Measurements on BaO (Fm-3m) find a formation enthalpy of -558.2 kJ/mol, or -2.893 eV/atom (298 K). At the r2SCAN meta-GGA level, hexagonal BaO (barium oxide) [P63/mmc] shows a formation energy from the elements of -2.75 eV per atom.